DFT results

methyl-functionalized amorphous SiO2 (model of SiOCH) with 2.8 Si-CH3/nm² and 1.4 OH/nm², reaction O-H* + Ru(acac)3 → O-Ru(acac)2* + Hacac (Ru(acac)3 = tris(acetylacetonato)ruthenium) at a full inhibitor layer of acetic acid (bound by AcOH + OH* → C2H3O2* + H2O; 0.7 per nm²), 10 Pa gas pressure, 1.45 nm² cell / transition-state theory on optB88-vdW//r²SCAN+rVV10 (remark: not checked against measurements; crowded by its periodic images; one patch of a glass that a learned potential made; the slab may have a lower form; with estimated vibrations) / Arrhenius activation energy referenced to the adsorbed state at 250 °C 2.37 eV / lg(k/s⁻¹) for the reaction starting from the adsorbed state, 250 °C -12.3